DFT results

HISS gives TaW2Mo2C5 [P3m1, No. 156] a calculated bandgap energy of 0.0 eV.

HISS gives ScPt2Zn [I4/mmm, No. 139] (-1.5% uniaxial strain along [100]) a calculated bandgap energy of 0.0 eV.